compound & symmetry & system & method & remark & result \\
\hline
Cd$_{2}$MgSTe$_{2}$ & Cm, monoclinic & Sb on the Cd site (Sb$_\text{Cd}$) (site 3 of 4), 1/12 substitution & DFT-PBEsol & doubtful: the moment doesn't fit the electron count, so bands are partly filled on this k-mesh & net magnetic moment of the simulation cell (spin only) 0.750 μB; maximum local spin moment 0.235 μB \\
γ-silver sulfoiodide & - & Te on the I site (Te$_\text{I}$), 1/9 substitution & optB88-vdW & - & net magnetic moment of the simulation cell (spin only) 0.975 μB; maximum local spin moment 0.143 μB \\
zinc metasilicate & Ibam, orthorhombic & As on the Si site (As$_\text{Si}$), 1/8 substitution & DFT-PBEsol & - & net magnetic moment of the simulation cell (spin only) 1 μB; maximum local spin moment 0.195 μB \\
thortveitite-type dicalcium diarsenate & - & Ge on the As site (Ge$_\text{As}$), 1/6 substitution & r²SCAN+D3(BJ) & - & net magnetic moment of the simulation cell (spin only) 1 μB; maximum local spin moment 0.689 μB \\
HgK$_{2}$Cs$_{2}$As$_{2}$ & R$\bar{3}$m, rhombohedral & neutral As monovacancy (V$_\text{As}$), 28-atom supercell & DFT-r2SCAN & doubtful: the moment doesn't fit the electron count, so bands are partly filled on this k-mesh & net magnetic moment of the simulation cell (spin only) 0.503 μB; maximum local spin moment 0.013 μB \\
L12 Mn3Ge & Pm-3m & Sn substituting for Mn, 1 in 24 & DFT-PBEsol & doubtful & net magnetic moment of the simulation cell (spin only) 42.94 μB \\
Zn$_{4}$Cd$_{2}$S$_{3}$Te$_{3}$ & P3m1, trigonal & In on the Cd site (In$_\text{Cd}$) (next to 3 S and 1 Te), 1/8 substitution & DFT (LDA) & doubtful: the moment doesn't fit the electron count, so bands are partly filled on this k-mesh & net magnetic moment of the simulation cell (spin only) 0.609 μB; maximum local spin moment 0.182 μB \\
delafossite CuScO$_{2}$ & R$\bar{3}$m, rhombohedral & Bi on the Cu site (Bi$_\text{Cu}$), 1/7 substitution & WC & - & net magnetic moment of the simulation cell (spin only) 1.982 μB \\
Pb$_{2}$As$_{3}$O$_{6}$Br & P2$_{1}$/m, monoclinic & Te on the Br site (Te$_\text{Br}$), 1/4 substitution & DFT-r2SCAN & - & net magnetic moment of the simulation cell (spin only) 1 μB; maximum local spin moment 0.659 μB \\
platinous sulfide & P4$_{2}$/m, tetragonal & Cr on the Pt site (Cr$_\text{Pt}$) (site 3 of 3), 1/16 substitution & GAM & - & net magnetic moment of the simulation cell (spin only) 4.001 μB; maximum local spin moment 3.724 μB \\
Rb4MnBr6 & R-3c & neutral Rb vacancy (8-fold site), 44-atom cell & DFT-PBEsol & - & net magnetic moment of the simulation cell (spin only) 19 μB; maximum local spin moment 4.358 μB \\
Ba3Sc2WO9 & P-3m1 & neutral Ba vacancy (site 1 of 2), 30-atom cell & DFT-PBEsol & - & net magnetic moment of the simulation cell (spin only) 2 μB; maximum local spin moment 0.349 μB \\
zircon-type scandium orthovanadate & - & Se on the vanadium site (Se$_\text{V}$), 1/6 substitution & AM05 & doubtful: the k-mesh, or the interpolation on it, may be too coarse & net magnetic moment of the simulation cell (spin only) 0.111 μB; maximum local spin moment 0.018 μB \\
Mg2VO3 & Immm & neutral Mg vacancy, 48-atom cell & DFT-HSE06 & - & net magnetic moment of the simulation cell (spin only) 0.000 μB; maximum local spin moment 2.355 μB \\
CuAgCs$_{2}$O$_{4}$ & Amm2, orthorhombic & neutral Cu monovacancy (V$_\text{Cu}$), 32-atom supercell & DFT-r2SCAN & - & net magnetic moment of the simulation cell (spin only) 3 μB \\
CdLiPSe$_{4}$ & I$\bar{4}$, tetragonal & neutral P monovacancy (V$_\text{P}$), 35-atom supercell & r²SCAN+rVV10 & - & net magnetic moment of the simulation cell (spin only) 1 μB; maximum local spin moment 0.236 μB \\